First-principles data

| Compound | Space group | Method | Volume [Å³/atom] |
|---|---|---|---|
| Zn3CdS4 | Pm | PBEsol | 20.5 |
| HfTiSi2 | P21/m | CHGNet 0.3.0 (machine-learned potential) | 16.1 |